DFT results

At the MS2 level, a film, in (10-10) orientation, of Zn (around 11 angstroms thick, outermost zinc swapped out for lead) shows a density of states N(E) averaged over approximately E_F ± 0.2 eV of 0.333 states/eV per atom. According to vdW-DF-cx, substitutional Au on the Pt site (Au_Pt) (site 2 of 8) in ordered PtGe0.5Si0.5 (Pm) (1/16 substitution) has a density of states N(E) averaged over approximately E_F ± 0.4 eV of 0.276 states/eV per atom. According to PBE+D3(BJ), a two-dimensional crystal of HfZrSe2Te2 (C2/m) (1-layer) has a work function φ of 4.91 eV. At the LDA level, a film, in (10-10) orientation, of ZrN (zirconium nitride) (around 8 angstroms thick, outermost zirconium swapped out for niobium) shows a work function φ of 3.82 eV. At the r²SCAN level, a (100) slab of Ru-Rh compound Ru5Rh2 (C2/m) (slab thickness = 4.4 Å) shows a work function φ of 4.69 eV. According to LDA, TaNbCl8 (C2) has a mean atomic volume of 22.4 Å^3/atom. At the GGA-PBEsol level, substitutional Pb on the Ti site (Pb_Ti) in TiSi2TaC4 (P3m1) (1/4 substitution) shows a density of states N(E) averaged over approximately E_F ± 0.4 eV of 0.229 states/eV per atom. According to TPSS, YScIn2N4 (yttrium scandium indium nitride) (P4/mmm) has a density of states N(E) averaged over approximately E_F ± 0.4 eV of 0.013 states/eV per atom. At the HSE06@PBE level, the (11-20) ordered Ga0.5Al0.5N surface (P3m1) (slab thickness = 9.5 Å) shows an ionization potential (IP) of 6.69 eV. According to GGA-PBE, the (100) anatase-type ZrO2 surface (slab thickness = 4.0 Å) has an E_vac − E_CBM of 3.07 eV. In experiments on ZrO2 (phase not stated), the electron affinity is 2.07 eV. According to GGA-PBE, the (0001) alpha-quartz SiO2 surface (P3221) (slab thickness = 9.1 Å) has an ionization potential (IP) of 8.37 eV. As measured, SiO2 (amorphous) has an ionisation energy of 9.4 eV. At the GGA-PBEsol level, a neutral As vacancy (site 4 of 5) in In6AlP2As5 (P1) (28-atom cell) shows an average nearest-neighbor outward relaxation at the defect site of -0.311 Å and a maximum host-atom displacement of 0.730 Å. At the PBE0@PBE level, HgMgSeTe (R3m) shows a calculated direct band gap of 1.523 eV. At the SevenNet-0 (machine-learned potential) level, ordered Sn0.375Si0.625 (R3) shows an enthalpy of formation of 0.31 eV atom⁻¹. At the B3LYP level, neutral Zn on the Ti site (Zn_Ti) in Zn2TiO4 (zinc titanium oxide) (P4122) (periodic cell with 28 atoms) (remark: doubtful: the moment doesn't fit the electron count, so bands are partly filled on this k-mesh) shows a calculated maximum gap around the Fermi energy of 3.354 eV, a calculated energy of the lowest unoccupied state relative to the highest occupied state of 0.000 eV, a total magnetic moment per cell of 1 μB and a largest local spin magnetic moment μ_spin of 0.133 μB. As measured, undoped Zn2TiO4 (cubic inverse spinel, Fd-3m) has an optical gap of 3.44 eV (direct Tauc plot, phase assigned within multiphase powder, diffuse reflectance Tauc plot). According to GGA-PBEsol, a (10-10) slab of CsMgCl3 (cesium magnesium chloride) (P63/mmc) (slab thickness = 18.7 Å) has an E_vac − E_CBM of 1.06 eV. According to RPBE, substitutional Se on the O site (Se_O) (site 2 of 2) in Al2CO (Ima2) (1/8 substitution) has a calculated energy of the lowest unoccupied state relative to the highest occupied state of 0.000 eV. At the rVV10 level, In2SeS (P63mc) shows a calculated maximum gap around the Fermi energy of 0.258 eV and a calculated energy of the lowest unoccupied state relative to the highest occupied state of 0.258 eV. At the GGA-PBEsol level, a (001) slab of TaSi2 (tantalum silicide) (I4/mmm) (slab thickness = 8.2 Å) shows a calculated energy band gap of 0.00 eV. In the lab, bulk TaSi2 (P6222) shows a band gap of 0 eV (a metal, no gap). According to PET-MAD-S 1.6 (machine-learned potential), CsReN2F2 (C2/c) has an enthalpy of formation of -1.25 eV atom⁻¹. According to LDA, 1T-TiSe2 (P-3m1) has a density of states N(E) averaged over approximately E_F ± 0.2 eV of 0.330 states/eV per atom and a mean magnitude of the group velocity on the Fermi surface of 4.270 10⁵ m/s. According to HSE06, Ca2Mn3O8 (calcium manganese oxide) (C2/m) (remark: not the ground state) has a calculated energy band gap of 3.40 eV. At the r²SCAN level, substitutional C on the B site (C_B) in hexagonal ReB2 (P63/mmc) (1/16 substitution) shows a density of states N(E) averaged over approximately E_F ± 0.4 eV of 0.174 states/eV per atom. At the PBE+D3(BJ) level, a (001) slab of CdAs (cadmium arsenide) (Pbca) (slab thickness = 12.2 Å) shows an E_vac − E_CBM of 4.11 eV.